First-principles data

## GaAl2In3N5As in No. 8, -1.5% uniaxial strain along [010]
DFT-r2SCAN results
near-Fermi-level density of states (DOS, window half-width ≈ 0.4 eV): 0.080 states/eV per atom
strain energy Es: 1.934 meV per atom
uniaxial stress σ (positive in tension): -2.698 GPa

## Ca3GeO5 in No. 215, -1% biaxial strain in the (001) plane
HSEsol results
calculated bandgap: 3.94 eV

## 15R-silicon carbide
BLYP results
hole effective mass (harmonic mean over directions): 0.635 mₑ
measured: SiC (4H, P63mc): hole mass 1 m_e (300 K)

## In2Cu2PtCoZr2 in No. 115
DFT-r2SCAN results
elastic tensor component C13: 124.5 GPa
elastic tensor component C33: 173.5 GPa
elastic tensor component C44: 82.03 GPa
maximum local spin moment: 1.689 Bohr magnetons
νH: 0.337
longitudinal acoustic velocity (polycrystalline average): 4.587 km s⁻¹